- Cu2CdSiTe2S2(113) (Fmm2): r2SCAN+rVV10 surface energy 0.50 J m-2
- Bi4Sb3Te(10-1) (Pm): r2SCAN+rVV10 surface energy 0.37 J m-2
- Ca3Pd2Bi3(041) (Cmcm): r2SCAN+rVV10 surface energy 0.71 J m-2
- Ta3Nb2Ru(100) (Imma): r²SCAN surface energy 2.62 J m-2
- La4Si3(211) (I-43d): GGA-PBEsol surface energy 1.06 J m-2
- CuInAl4S8(311) (F-43m): r²SCAN (remark: may be polar) surface energy 0.68 J m-2
- Cu16AlB15Se32(102) (I-4): r²SCAN surface energy 0.37 J m-2
- SmPdSn (Pnma), (100) surface: r²SCAN surface energy 1.25 J m-2
- Zr5Ga3C (P63/mcm), (10-12) surface: r²SCAN surface energy 1.92 J m-2
- K6PdGe2(10-11) (R-3m): r²SCAN surface energy 0.24 J m-2
- TaOsB (Pmma), (211) surface: r2SCAN+rVV10 surface energy 3.37 J m-2
- CoNi7Si8(010) (P-1), non-spin-polarized: GGA-PBEsol surface energy 2.15 J m-2
- Ba3Pt8Tl(01-12) (R3m): GGA-PBEsol surface energy 1.12 J m-2
- V2InN(10-10) (P63/mmc): r²SCAN surface energy 1.50 J m-2
- Y2FeCrO6 (P21/c), (010) surface: r²SCAN surface energy 1.61 J m-2
- Pt2SeS (P-4m2), (100) surface: r2SCAN+rVV10 surface energy 1.16 J m-2
- Lu2MoO6(221) (C2/c): r²SCAN surface energy 0.95 J m-2
- ZrCuSn(101) (Pnma): r2SCAN+rVV10 surface energy 1.67 J m-2
- Na2NiVF7 (Imma), (011) surface: r²SCAN (remark: may be polar) surface energy 0.57 J m-2
- LaCu4Si2(131) (Cmmm): r²SCAN surface energy 1.36 J m-2
- Zr3Cd3O(311) (Fd-3m): r2SCAN+rVV10 surface energy 1.57 J m-2
- A15 V3Sb(211) (Pm-3n): r²SCAN surface energy 2.16 J m-2
- CuHg2Te3(121) (Imm2): r2SCAN+rVV10 surface energy 0.40 J m-2
- Fe3Ir4(105) (I4/mmm): r²SCAN surface energy 2.38 J m-2
- Hf3Sb(110) (I-4): r²SCAN surface energy 1.51 J m-2
- Fe3Ni3B2(110) (P21): r²SCAN surface energy 2.40 J m-2
- Hf2ZrGe2(100) (P4/mbm): r²SCAN surface energy 1.97 J m-2
- Sr3SiO5(301) (I4/mcm): r²SCAN (remark: may be polar) surface energy 1.17 J m-2
- TmZr5(21-30) (P-62m): r²SCAN surface energy 1.70 J m-2
- Ce5Sn3(211) (I4/mcm): r2SCAN+rVV10 surface energy 1.04 J m-2
- Sc4CoNi2(0001) (R-3m): r²SCAN surface energy 0.96 J m-2
- ordered Ba0.25Sr0.75Ag(100) (Pm): r²SCAN surface energy 0.53 J m-2